Calculated properties

Ta2N [P-31m], Ga substituting for Ta, 5.56% Ga | DFT-r2SCAN | density of states within about 0.4 eV of the Fermi level 0.323 states/eV per atom
Sr2ZrPbO6 [P2_1/c] | DFT-HSE06 | calculated widest gap near the Fermi level 3.911 eV | calculated gap between filled and empty levels 3.911 eV
IrAgGe2 [Pmn2_1], (100) surface plane, film thickness 5.5 Å | DFT-PBEsol | mean distance to the nearest neighbour 2.449 Å | distance between the film's outermost nuclei 5.211 Å | shortest distance between two atoms 2.325 Å
chalcopyrite copper thiogallate, Na substituting for Ga, on 1 of 8 sublattice sites | DFT (LDA) | net spin moment of the cell 0.000 μB | largest spin moment on one atom 0.000 μB
ordered In0.4Al0.6As0.6Sb0.4 [Imm2], neutral As vacancy defect (site 1 of 3), supercell size: 50 atoms, reference: pure elements | AM05 (remark: doubtful: it includes the strain energy of another functional's geometry) | formation energy 2.68 eV
Cd6S2SeTe3 [P3m1], neutral Cd vacancy defect (site 6 of 6), cell size N_atoms = 36 | r²SCAN+rVV10 (remark: doubtful: the moment doesn't fit the electron count, so bands are partly filled on this k-mesh) | net spin moment of the cell 0.667 μB | largest spin moment on one atom 0.055 μB
MnNiCu2 [I-4m2], (100) surface plane, film thickness 5.4 Å | DFT-HSE06 | magnetic moment 1.30 μB per atom
Li6Sn2SiF18 [P3] | r²SCAN0 (remark: doubtful: it includes the strain energy of another functional's geometry) | energy of mixing from Li2SnF6 and Li2SiF6 in the P321 structure 6.350 meV/atom
Ba2MnO4 [I4/mmm] | DFT-r2SCAN (remark: not the ground state) | density of states within about 0.2 eV of the Fermi level 0.141 states/eV per atom | spin polarisation near the Fermi level 67.17 % | largest spin moment on one atom 2.627 μB
MgGeP2 (magnesium germanium diphosphide) [P-4m2] | DFT-HSE06 | calculated widest gap near the Fermi level 1.065 eV | calculated gap between filled and empty levels 1.065 eV; vs experiment: MgGeP2 (sphalerite, F-43m): band gap 2.0 eV
TiS5 [Cmcm] | rVV10 | calculated band gap 0.00 eV
ζ-Cu10Sn3 [P6_3/m], As substituting for Sn, on 1 of 6 sublattice sites | DFT-HSE06 | density of states within about 0.4 eV of the Fermi level 0.182 states/eV per atom